r2SCAN+rVV10//rev-vdW-DF2 run on CCO* → C2* + O* on Mo(321) (remark: the same calculation in rev-vdW-DF2 missed its lab check) finished: activation barrier from the adsorbed reactant = 0.30 eV
r2SCAN+rVV10//rev-vdW-DF2 run on decomposition of adsorbed RuO3(OH) to adsorbed RuO3 and adsorbed OH on the Ru(0001) surface (remark: the same calculation in rev-vdW-DF2 missed its lab check) finished: activation barrier from the adsorbed reactant = 0.18 eV